Computed values

Compound  Case  Method  Remark  IR intensity per cell with the field normal to the surface [km/mol]
SiO2(101) (α-cristobalite, 4.9 single silanols/nm²)  band of the Ru-O stretch of OH bonded to Ru (mixed with the Ru-O stretch of O bonded to Ru and Si; one mode per cell) at the reacting site after the step O-Ru(C5H5)* + H2O + H2O → O-Ru(OH)* + CpH + H2O (earlier: RuCp2 binds at O-H and loses Cp as CpH), lateral cell size 1.6 nm²  DFT (PBEsol)  not checked against measurements; the product may have lower forms; less sure, as it couples to atoms that were held  3.4
hydroxylated α-Al2O3(0001) surface with 15.3 bridging OH groups per nm²  band of the C-H stretch of CH bonded to two C and Ru (the higher in wavenumber of 2 such; one mode per cell) at the reacting site after the step Ru(chd)(CO)3 → Ru(chd)(CO)2* + CO (chd = 1,3-cyclohexadiene), lateral cell size 1.4 nm²  rev-vdW-DF2  not checked against measurements; the product may have lower forms  0.4
a-InGaZnO4 (6.9 OH/nm²)  band of the symmetric C-H stretch of CH3 bonded to Ga (2 modes per cell) at the reacting site before the step O-GaMe2* + H2O → O-GaMe(OH)* + CH4 (earlier: GaMe3 binds at O-H and loses Me as CH4), lateral cell size 1.2 nm²  r2SCAN+rVV10  not checked against measurements; one small patch, and a learned potential made the glass  3.9
Si(100)-(2×1), with one H on each dimer atom  band of the C-C stretch of CH2 bonded to C and Si (mixed with the rock of CH3 bonded to C; C-C stretch of CH3 bonded to C; one mode per cell) at the reacting site after the step Si-H* + Si(nPr)(OMe)3 → Si-Si(nPr)(OMe)2* + MeOH, 1.2 nm² cell  rev-vdW-DF2  not checked against measurements; the product may have lower forms  1.3
hydroxylated monoclinic HfO2(-111) slab carrying 2.3 bridging and 2.3 terminal OH groups per square nanometer  band of the O-H stretch of OH bonded to Hf (one mode per cell) at the reacting site before the step O-H* + Hf(OMe)4 → O-Hf(OMe)3* + MeOH, lateral cell size 1.3 nm²  DFT (PBEsol)  not checked against measurements  10
iridium(111) carrying a quarter monolayer of oxygen in fcc hollows, (2×2)  band of the skeletal bend at CH bonded to two C and Ru (mixed with the antisymmetric Ru-C stretch of CH bonded to two C and Ru; the 3rd highest in wavenumber of 3 such; 2 modes per cell) at the reacting site after the step Ru(EtCp)2 → C14H17Ru* + H* (Ru(EtCp)2 dissociates at a C-H bond of an ethyl's CH3), lateral cell size 1.0 nm²  r2SCAN+rVV10  not checked against measurements; the product may have lower forms  0.1
Ge(110) slab with H atoms on the remaining surface sites  band of the antisymmetric B-H stretch of BH2 bonded to two Ge (one mode per cell) at the reacting site after the step B2H6(g) → BH3* + BH3(g) (at two bonded surface atoms (bare Ge and bare Ge)), lateral cell size 1.4 nm²  r2SCAN+rVV10  not checked against measurements; the product may have lower forms  1.4
bare Mo(110) surface  band of the bend of CH bonded to two C and two Mo (mixed with the C-C stretch of CH bonded to two C and Mo; the highest in wavenumber of 7 such; one mode per cell) at the reacting site after the step RuCp2 → Ru(C5H5)* + C5H5*, lateral cell size 1.1 nm²  rev-vdW-DF2  not checked against measurements; the product may have lower forms  0.0
β-Si3N4(0001) with surface densities of 6.0 nm⁻² for NH2 and 6.0 nm⁻² for NH  band of the scissor of NH2 bonded to Hf and Si (3 modes per cell) at the reacting site after the step N-H* + HfBr4 → N-HfBr3* + HBr, lateral cell size 1.5 nm²  r2SCAN+rVV10  not checked against measurements; the product may have lower forms  25
Ru(0001), with a quarter layer of O in hcp hollows (2×2)  band of the C-C stretch of CH bonded to two C and Pt (mixed with the bend of CH bonded to two C and Pt; C-C stretch of CH2 bonded to C and Ru; the 4th highest in wavenumber of 4 such; one mode per cell) at the reacting site after the step Pt(MeCp)Me3 → C9H15Pt* + H* (Pt(MeCp)Me3 dissociates at a C-H bond of the ring's methyl), 1.0 nm² cell  rev-vdW-DF2  not checked against measurements; the product may have lower forms  0.0
bare Pt(111) surface  band of the symmetric Mo-Cl stretch of Cl bonded to Mo (one mode per cell) at the reacting site after the step MoO2Cl2 → MoOCl2* + O*, lateral cell size 1.1 nm²  DFT (PBEsol)  not checked against measurements; the product may have lower forms  15